| compound | symmetry | case | theory | remark | result |
|---|---|---|---|---|---|
| otherwise H-covered Si(001)-2×1 with rebonded SB steps | - | reaction SiHCl3(g) → SiCl3* + H* (dissociative adsorption) at two neighbouring rebonded atoms at a step's foot (bare Si and bare Si), 4.73 nm² cell | transition-state theory on r2SCAN+rVV10 | this method missed its lab check on barriers | log10 of the reaction rate per free site in s⁻¹ from the gas at 1 Torr and 400 °C 3.4; log10 of the reaction rate per free site in s⁻¹ from the gas at 1 Torr and 600 °C 3.1; log10 of the reaction rate per free site in s⁻¹ from the gas at 1 Torr and 800 °C 3.0; log10 of the reaction rate per free site in s⁻¹ from the gas at 1 Torr and 1000 °C 2.9; log10 k_ads→TS (k in s⁻¹) at 400 °C 12.0; log10 k_ads→TS (k in s⁻¹) at 600 °C 12.1 |
| aqueous reaction Si(OH)3-N(SiH3)2 + HF + CH3COOH (Si–N cleavage, silicon nitride cluster model) | - | explicit solvation by 3 extra waters, 1 molar etchant in preassociated form, associative channel, distinct from the lowest channel identified | PBE0-D3(BJ)/SMD//B3LYP-D4 | this method missed its lab check; ωB97M-V's Si-N barriers are far below those from measured etch rates | Gibbs energy of activation at 25 °C taken as the largest increase from the reactants or any preceding minimum 67.8 kJ/mol |
| gaseous SbI3⁻ | - | doublet, anion of: antimony triiodide | ωB97X-D3(BJ) | - | vibrational zero-point energy 0.036 eV |
| amorphous InGaZnO4 with a low mass density of 5.53 g cm⁻³ | - | O atom (bonded to 2 Ga and 1 Zn; to 1 In, 2 Ga and 1 Zn without the defect; 2.00 Å from the defect) at interstitial H (charge +1; as a hydroxyl; nearest metals In at 2.6 Å, In at 2.6 Å, In at 2.7 Å, Ga at 2.8 Å and Ga at 2.8 Å) | LAK on r2SCAN geometries | such values missed their lab check; a learned potential made the glass; includes a lasting rearrangement of the glass | C_Q(¹⁷O) 3.84 MHz |
| ruthenium aluminide | Pm-3m | Cl interstitial defect | RPBE + defect scattering theory | not checked against measurements | residual resistivity increase per at.% of defects, dilute limit 5.35 μΩ cm per at.% |
| SiBr2N(CH3)2_ads → SiBrN(CH3)2_ads + Br_ads on silicon-terminated tetragonal WSi2(112) | - | - | r2SCAN+rVV10//rev-vdW-DF2 | the same calculation in rev-vdW-DF2 missed its lab check | activation energy from the adsorbed reactant 0.13 eV |
| indium gallium oxide (amorphous, 1 In per 1 Ga) | - | In atom (neighbours O at 2.04, 2.12, 2.16, 2.21 and 2.23 Å; nearest metal Ga at 2.97 Å; 4.86 Å from the defect) at an O vacancy (charge +1; the missing O was bonded to 2 In and 1 Ga; nearest metals Ga at 1.7 Å, In at 1.9 Å, In at 2.7 Å, Ga at 3.1 Å and Ga at 3.2 Å) | r2SCAN | a learned potential made the glass; this form is never the stable one in HSE06 | s-channel spin population in the atom's projector augmented-wave sphere 0.002 electrons; spin-up minus spin-down p occupancy of the atom's PAW sphere 0.002 electrons; local d spin magnetization in the PAW sphere 0.001 electrons |
| wurtzite aluminum nitride | - | N vacancy, charge -2, spin 1/2, about Cs symmetry, nucleus: N with 4 Al at 1.87 to 2.02 Å, 2.02 Å from the atom with the most spin, mean of 2 alike | HSE06 | - | smallest-magnitude principal value of the ¹⁴N hyperfine tensor 12.2 MHz; principal component of A(¹⁴N) with the second-largest magnitude 12.4 MHz; largest-magnitude principal component of the nitrogen-14 hyperfine interaction 15.7 MHz; core-polarization contribution to the ¹⁴N isotropic hyperfine coupling constant -0.71 MHz |